DFT results

1. cubic NiAl (Pm$\bar{3}$m, No. 221), Ni$_{\mathrm{i}}$ defect: r2SCAN (remark: this method missed its lab check on diffusion in compounds) migration barrier 0.24 eV, activation energy of diffusion, formation plus migration (stoichiometric crystal at 300 °C) 4.28 eV
2. tetragonal MoSi$_{2}$ (I4/mmm, No. 139), freestanding (001) thin film (t = 0.78 nm), 6 atomic planes, both sides ending in Si 1.29 Å above the adjacent Mo plane as cut, ordered H overlayer adsorbed on the upper side at 9.7 atoms nm⁻², current in the [010] direction at 300 K: RPBE on rescaled r²SCAN geometries (remark: not checked against measurements; for the clean film: very sensitive to the Fermi level) ratio to the clean film's ballistic conductance (along the same crystal direction) 2.04
3. the bcc Mo(110) / bcc W(110) junction, listed from the bottom up, strained by up to 0.3%, close-packed rows parallel: r2SCAN (remark: an idealized interface) net Bader charge per area of the lower Mo 0.7 e/nm², net Bader charge per area of the upper W -0.7 e/nm²
4. the gas-phase dissociative ionization e⁻ + MoMe → Mo⁺ + CH3 + 2 e⁻: CCSD(T)//ωB97X-D3(BJ) (remark: not checked against measurements) thermochemical threshold energy at 0 K 9.12 eV
5. 2×1-reconstructed Si(100) slab with both atoms of every dimer singly Cl-terminated, C atom (bonded to 2 H, N and C) of intact adsorbed BuNH2, adsorption density 0.85 nm⁻²: r²SCAN+rVV10 bond length C-H 1.09 Å, bond length C-N 1.50 Å, bond length C-C 1.52 Å, height above the adsorbate-free surface's top heavy atom 1.0 Å
6. amorphous indium gallium zinc oxide with an atomic ratio of In:Ga:Zn = 2:1:2, Zn atom (with a share of the trapped electrons; neighbours O at 1.94, 2.00 and 2.04 Å; nearest metal Zn at 2.46 Å; 4.22 Å from the defect) at interstitial H (charge -1; as a hydroxyl; nearest metals Ga at 2.4 Å, Zn at 2.4 Å, Zn at 2.6 Å, Zn at 2.7 Å and Zn at 2.9 Å): r2SCAN (remark: a learned potential made the glass; metals trap two of the electrons, and in HSE06 such forms are almost never as stable as charge +1; includes a lasting rearrangement of the glass) gain of s electrons in the atom's sphere (relative to the same atom without the defect) 0.07
7. SiF(CH$_{3}$)$_{3}$* → Si(CH$_{3}$)$_{3}$* + F* on Ir(111): RPBE//rev-vdW-DF2 energy of the transition state relative to the gas-phase reactant 1.99 eV
8. unpassivated clean GaAs(110) surface, reaction Ga(CH3)3(g) → Ga(CH3)2* + CH3* (dissociative adsorption; Ga(CH3)2 goes to the As atom and CH3 to the Ga atom) at two bonded surface atoms (bare Ga and bare As), A = 1.35 nm² per surface cell: rev-vdW-DF2//r²SCAN+rVV10 (remark: not checked against measurements) reaction energy (from the separated reactants to the product) -1.14 eV
9. interstitial H in amorphous In-Ga-Zn oxide (In:Ga:Zn = 5:1:6), charge -1, as a hydroxyl whose O is bonded to Zn at 1.99 Å, Zn at 1.99 Å, In at 2.49 Å, with the next O 2.31 Å from H: r2SCAN (remark: a learned potential made the glass; this method's wavenumbers just missed their lab check) harmonic O-H stretch wavenumber 3632 cm-1, O-H bond length 0.971 Å, Bader charge of H 0.56 e
10. gas-phase dissociative ionization e⁻ + tBuCOOH → (CH3)2CC(O)OH⁺ (rearranged) + CH3 + 2 e⁻, parent molecule: pivalic acid: CCSD(T)//ωB97X-D3(BJ) thermochemical threshold energy at 0 K 10.47 eV
11. ZnS (F-43m), antiphase boundary on (110), after sliding sideways from the ideal structure, under 2% tensile biaxial strain in the plane, repeated every 30 Å: TASK on r²SCAN geometries (remark: not checked against measurements) calculated band gap narrowing 2.006 eV, valence band edge relative to the perfect crystal's 1.200 eV, conduction band edge relative to the perfect crystal's -0.806 eV
12. amorphous In$_{2}$O$_{3}$ containing an O_i defect, site geometry at q = 0: peroxide, O(1)–In 2.13, 2.32 Å, O(2)–In 2.18, 2.20, 2.47 Å: DD-PBE0 (remark: a learned potential made the glass; not checked against measurements, and a related check on crystals missed; a single hole may be bound too weakly; one site in one model) transition level below conduction band (0/-1) 1.37 eV, transition level below conduction band (-1/-2) 1.12 eV, transition level above valence band (0/-1) 1.18 eV, transition level above valence band (-1/-2) 1.43 eV